Crystal  Space group  System  Theory  Remark  Result
a free-standing (110) film of 16 cation layers cut from rock salt (Fm-3m) ZnO  -  bare  PBEsol on r²SCAN+rVV10 geometries  not checked against measurements  surface energy per unit area (mean of both faces) 1.61 J m-2; formation energy E$_f$ with respect to bulk wurtzite (P63mc) 387.2 meV per cation; energy of the crystal that it was cut from relative to the bulk wurtzite (P63mc) phase 226.5 meV per cation; magnitude of the vacuum-level offset between the two faces 0.00 eV
gas-phase reaction MoOCl4 + Si(OH)2(OSiH3)2 → MoO(OSi(OH)(OSiH3)2)Cl3 + HCl  -  second reactant: a molecular model of a geminal silanol; surface modeled: silica  ωB97X-D3(BJ)  the new group bends back onto the metal, which a surface may not allow  298 K reaction entropy at 1 bar -63.2 J/(mol K); ZPE contribution to the enthalpy of reaction -6.6 kJ mol⁻¹
ferroelectric orthorhombic (Pca2_1) HfO$_2$(001) sandwiched between short-circuited Si-terminated CoSi$_2$(001) electrodes  -  8 cation planes thick, fluorite-type CoSi2 strained to fit the film, abrupt single-domain model, polarization counted from cubic fluorite  RPBE on r²SCAN+rVV10 geometries  the same calculation in HSE06 missed its lab check; the electrode is strained by up to 5.6%  electron Schottky barrier height with polarization pointing away from the interface 1.75 eV; Φ$_n$ (P pointing toward the interface) 1.66 eV; hole barrier height for polarization directed away from the interface 2.78 eV; E$_F$ − E$_V$ at the interface that the polarisation points towards 2.88 eV
amorphous HfO$_2$ film surface with an areal OH density of 6.7/nm²  -  reaction O-H* + WF6 → O-WF5* + HF, 1.19 nm² cell, gas at 10 Pa  transition-state theory on optB88-vdW//r²SCAN+rVV10  not checked against measurements; one patch of a glass that a learned potential made  activation energy from the local Arrhenius slope for gaseous product desorption at 250 °C 0.62 eV; lg(k$_{des}$/s⁻¹) for gaseous product desorption, T = 250 °C 10.2
amorphous Al2O3 on amorphous InGa3Zn2O8  -  O atom (bonded to 1 H at 0.98 Å, 1 Ga at 1.99 Å, 1 Zn at 2.17 Å and 1 In at 2.44 Å; bonded to the added H; 4.0 Å into the amorphous InGa3Zn2O8 from the interface) at Hf on Ga's site with added H (charge +2; 2.5 Å into the amorphous InGa3Zn2O8 from the interface) in a stack  hybrid DFT (HSE06)  one small model of the interface; includes a wider rearrangement of the stack  net charge on O from ground-state IAO population analysis -0.84 e
amorphous Al$_2$O$_3$ film surface with an areal OH density of 7.2/nm²  -  reaction [C2H5S]* + MoCl5 → Cl* + [C2H5S]MoCl4 at a full inhibitor layer of ethanethiol (bound by EtSH + OH* → C2H5S* + H2O; 4.5 per nm²), 1.11 nm² cell  r²SCAN+rVV10  not checked against measurements; one patch of a glass that a learned potential made; the slab has a lower form  ΔE$_{rxn}$ (separated reactants → adsorbed products) -1.21 eV; reaction energy from the separated reactants to the separated products -0.83 eV
indium-doped wurtzite GaN (8.33% of cation sites)  -  (0001) film at -2% biaxial strain, one quasi-random Ga44In4N48 cell  r²SCAN+rVV10  -  average Born dynamical charge of Ga transverse to the c axis 2.62 e; mean Born effective charge of gallium parallel to the c axis 2.78 e; average Born dynamical charge of In transverse to the c axis 2.73 e; mean Born effective charge of indium parallel to the c axis 2.88 e; average Born dynamical charge of N transverse to the c axis -2.63 e; mean Born effective charge of nitrogen parallel to the c axis -2.79 e
MgO  Fm$\bar{3}$m  in shear on (111) along [11-2], other stresses relaxed  DFT (r2SCAN)  past the first instability in r2SCAN  minimum acoustic wave modulus ρv_min² (21% shear strain) 24.4 GPa; minimum acoustic wave modulus ρv_min² (35% shear strain) -15.2 GPa
reaction [Sn(NH$_3$)$_2$(H$_2$O)$_2$]²⁺ + NH$_3$ ⇌ [Sn(NH$_3$)$_3$(H$_2$O)$_2$]²⁺ in aqueous solution  -  -  ωB97M-V/C-PCM//B3LYP-D4 with no outer waters  the same calculation in ωB97M-V/SMD missed its lab check  decadic logarithm of the complexation constant at 25 °C 5.3
Ti at the Mo(001)/TiN(001) coincidence interface  -  one solute atom per 0.79 nm², matched at 8:9 surface cells, rotated by 45°, TiN strained by -0.7% and -0.7%  DFT (PBEsol)  the same calculation in r2SCAN missed its lab check; an idealized interface, with no sites tried inside the TiN  Rice-Wang strengthening energy per solute atom (positive = strengthening, negative = embrittling), solute remaining on the Mo surface -0.03 eV
reaction in water from reactants H$_3$PO$_4$ and Zr(OH)$_3$(NH$_2$) to products NH$_3$ and Zr(OH)$_3$(OP(O)(OH)$_2$)  -  undissociated molecules at 1 mol/L in pure water, no explicit solvent  PBE0-D3(BJ)/SMD//B3LYP-D4  checked against only a few measurements  free-energy change ΔG from reactants to products at 25 °C -86.0 kJ mol⁻¹
the gas-phase reaction In(dmap)3 → In(dmap)2 + dmap  -  dmap: 1-dimethylamino-2-propoxo  ωB97M(2)//PBE0-D3(BJ)  not checked against measurements  ΔH$_{diss}$(298 K) of the bond 357.2 kJ mol⁻¹
C_S defect in a free-standing GaS monolayer  -  -  rev-vdW-DF2  such values missed their lab check  ε(0/−) − E$_v$ 1.47 eV; E$_c$ − ε(0/−) 0.96 eV; ε(0/-1) vs. vacuum -4.98 eV; ε(−/2−) − E$_v$ 3.01 eV; E$_c$ − ε(−/2−) -0.58 eV; ε(-1/-2) vs. vacuum -3.44 eV
vacant O site near the interface of orthorhombic-phase Hf$_{0.5}$Zr$_{0.5}$O$_2$(100) on amorphous SiO$_2$  -  0.7 Å into the orthorhombic Hf0.5Zr0.5O2 from interface 1, at a site bonded to 1 Hf + 1 Zr  TASK  one site in one model; the same calculation in HSE06 missed its lab check  defect charge transition energy (+2/+1) above the valence band edge of orthorhombic Hf$_{0.5}$Zr$_{0.5}$O$_2$ 3.89 eV; defect charge transition energy (+1/0) above the valence band edge of orthorhombic Hf$_{0.5}$Zr$_{0.5}$O$_2$ 4.46 eV
amorphous InGaZnO$_4$ with a low mass density of 5.53 g cm⁻³  -  O atom (bonded to 2 In and 1 Ga; 3.05 Å from the defect) at interstitial H (charge -1; as H on metal; nearest metals In at 1.8 Å, In at 2.0 Å, In at 3.3 Å, Zn at 3.4 Å and Ga at 3.4 Å)  LAK on r²SCAN geometries  such values missed their lab check; a learned potential made the glass; usually not the lowest form at this charge  ¹⁷O C_Q 2.40 MHz
CH$_2$CHCH/Mo(110) adsorption system  -  -  r²SCAN+rVV10//rev-vdW-DF2  the same calculation in rev-vdW-DF2 missed its lab check  formation energy relative to CH$_4$(g) and H$_2$(g) 1.62 eV
polar Pca2₁ phase of ZrO$_2$ with 3.12 cat.% Pb and compensating vacancies on 1.56% of O sites  -  stress-free, one quasi-random Zr31PbO63 cell, uniform polarization reversal through the tetragonal structure  DFT (r2SCAN)  the same calculation in r2SCAN+rVV10 missed its lab check; real films switch at far lower fields  E$_c$,int from the path's maximum slope, forward direction 9.0 MV/cm; intrinsic coercive field for backward switching, from the steepest slope of the energy path 3.0 MV/cm
Ga-Zn-O in the amorphous phase (Ga:Zn at. ratio 2:1)  -  O atom (bonded to 3 Ga; 3.01 Å from the defect) at interstitial H (charge +1; as a hydroxyl; nearest metals Zn at 2.3 Å, Ga at 2.4 Å, Zn at 2.6 Å, Zn at 2.8 Å and Ga at 3.1 Å)  LAK on r²SCAN geometries  such values missed their lab check; a learned potential made the glass  ¹⁷O C_Q 4.58 MHz
RuCl(CO) adsorbed on Al-terminated RuAl(100)  -  -  rev-vdW-DF2  -  shortest Ru-Al distance (adsorbate Ru, surface Al) 2.51 angstrom; shortest adsorbate-surface Ru-Ru bond length 3.06 angstrom; shortest C-Al distance (adsorbate C, surface Al) 2.40 angstrom; shortest Cl-Al distance (adsorbate Cl, surface Al) 2.35 angstrom; Ru–C bond length in the adsorbate 1.84 angstrom; C–O bond length in the adsorbate 1.18 angstrom
polar Pca2₁ phase of Hf$_{0.5}$Zr$_{0.5}$O$_2$ with 6.25 cat.% Ga and compensating vacancies on 1.56% of O sites  -  clamped to the polar phase's (001) plane at +1% biaxial strain, in its own lowest orientation, one quasi-random Hf15Zr15Ga2O63 cell  DFT (r2SCAN)  not checked against measurements  calculated band gap E$_g$ (counting any defect levels) 4.01 eV
atomic nitrogen on the Ru/Si-terminated (110) face of CsCl-structured RuSi  -  0.97 nm² cell  r²SCAN+rVV10//rev-vdW-DF2  not checked against measurements; the surface itself rearranges  adsorbate formation energy averaged over the layer, 6.2 nm⁻², with the chemical potential set by N$_2$(g) -0.16 eV; adsorbate formation energy averaged over the layer, 8.2 nm⁻², with the chemical potential set by N$_2$(g) -0.13 eV; adsorbate formation energy averaged over the layer, 12.3 nm⁻², with the chemical potential set by N$_2$(g) -0.05 eV; adsorbate formation energy averaged over the layer, 14.4 nm⁻², with the chemical potential set by N$_2$(g) 0.08 eV; adsorbate formation energy averaged over the layer, 16.5 nm⁻², with the chemical potential set by N$_2$(g) 0.16 eV
clean W(110) surface  -  reaction [S]* + Hf(NMe2)4 → NMe2* + [S]Hf(NMe2)3* (Hf(NMe2)4 = tetrakis(dimethylamido)hafnium) at a full inhibitor layer of benzenethiol (bound by PhSH → C6H5* + S* + ½ H2; 2.0 per nm²), 1.48 nm² cell  optB88-vdW//r²SCAN+rVV10  not checked against measurements; an unconfirmed saddle  apparent barrier (transition state vs. separated reactants) 0.75 eV; activation energy E$_a$ referenced to the adsorbed state 1.87 eV
gas-phase reaction Hf(MeCp)2Me(OMe) + H2O → Hf(MeCp)2Me(OH) + MeOH  -  -  ωB97M(2)//PBE0-D3(BJ)  not checked against measurements  enthalpy of reaction at 298 K 10.7 kJ mol⁻¹
gas-phase reaction [GeMe2]2 → 2 GeMe2  -  -  a collision-limit estimate on r²SCAN-D4//PBE0-D3(BJ)  not checked against measurements; a structure keeps a stray imaginary mode  upper limit of log10 k∞ (k∞ in s⁻¹) at 200 °C -1.1; upper limit of log10 k∞ (k∞ in s⁻¹) at 300 °C 2.3; upper limit of log10 k∞ (k∞ in s⁻¹) at 400 °C 4.6
polar Pca2₁ phase of HfO$_2$ with 6.25 cat.% Sc and compensating vacancies on 1.56% of O sites  -  (111) film at -2% biaxial strain, one quasi-random Hf30Sc2O63 cell, single domain, axis 1 the long one and 3 along the polarization as counted from fluorite  r²SCAN+rVV10  not checked against measurements  stiffness coefficient C11 442 GPa; stiffness coefficient C22 420 GPa; stiffness coefficient C33 414 GPa; stiffness coefficient C23 146 GPa; stiffness coefficient C13 144 GPa; stiffness coefficient C12 186 GPa
gas-phase ion-pair formation e⁻ + Ta(NtBu)Br → TaBr⁻ + NtBu⁺ (rearranged) + e⁻  -  -  B2GP-PLYP-D3(BJ)//ωB97X-D3(BJ)  not checked against measurements; a ground state's spin is unsure  thermochemical onset at 0 K 11.06 eV
gaseous tetrakis(tert-butoxo)titanium (Ti(OtBu)4)  -  O atom (bonded to C and Ti; one of 4 alike), isolated molecule  HSE06 ΔSCF on r²SCAN+rVV10 geometries  -  O 1s binding energy (referenced to the vacuum level, calibrated to one measured line) 536.17 eV; O 1s XPS peak shift in binding energy, referenced to O with 2 bonded H neighbours in H$_2$O vapour -3.73 eV
*AlI$_2$ + *CuCl → *AlClI$_2$ + *Cu on Al-terminated θ-phase CuAl$_2$(001)  -  -  rev-vdW-DF2  -  d(Cu–Cl) at the transition state for the bond being cleaved 3.16 angstrom; transition-state Al–Cl distance for the bond being formed 2.90 angstrom; transition-state imaginary-mode wavenumber with immobile slab atoms, sign dropped 104 cm⁻¹; net charge on the adsorbate at the saddle point (Bader partitioning) -1.94 e; zero-point energy correction to the forward activation energy -0.02 eV
V_O defect in amorphous In-Ga oxide, In/Ga = 1/2  -  mean over sites  DD-PBE0 + transition-state theory with r²SCAN prefactors  a learned potential made the glass; not checked against measurements  log10(k/s⁻¹) for the lowest-barrier vacancy jump at 100 °C, q = +2 3.1; log10(k/s⁻¹) for the lowest-barrier vacancy jump at 250 °C, q = +2 5.8; log10(k/s⁻¹) for the lowest-barrier vacancy jump at 400 °C, q = +2 7.4
the reaction CH2* → CH* + H* on Si-terminated TiSi(210) (axes b < c < a)  -  -  RPBE//rev-vdW-DF2  not checked against measurements  reaction energy with each species adsorbed separately 0.37 eV
NH$_3$ on fluorinated cubic bixbyite Y$_2$O$_3$(111) with F_br at 3.1 nm⁻²  -  coverage 0.52 per nm², intact  HSE06-D3//r²SCAN+rVV10  not checked against measurements  E$_{ads}$ (negative for stable adsorption) -1.09 eV
LuAuGe  P6$_3$mc  r2SCAN structure  hybrid DFT (HSE06)  -  a-axis ρ₀λ figure of merit in the constant-mean-free-path approximation 113 ×10⁻¹⁶ Ω m²; ρλ along the c axis at constant λ 238 ×10⁻¹⁶ Ω m²; resistivity-mean free path product ρλ in the constant-λ approximation (from the orientationally averaged conductivity) 137 ×10⁻¹⁶ Ω m²